First-principles data

intermetallic TiIr7 (#225) was studied in LDA, where its density of states within about 0.2 eV of the Fermi level equals 0.601 states/eV per atom.